Calculated properties

When an In atom (bonded to 6 O; 3.96 Å from the defect) at an O vacancy holding one H (charge -1; as H on metal; the missing O was bonded to 1 In, 1 Ga and 1 Zn; nearest metals Ga at 1.4 Å, In at 1.7 Å, Zn at 2.2 Å, Zn at 3.3 Å and In at 3.5 Å) in amorphous InGaZnO4 (a-InGaZnO4) is calculated with HSE06 on r2SCAN geometries (remark: such values missed their lab check, which had only other elements; a learned potential made the glass; metals trap two of the electrons, and in HSE06 such forms are almost never as stable as charge +1), the ¹¹⁵In quadrupolar coupling constant C_Q is -155 MHz.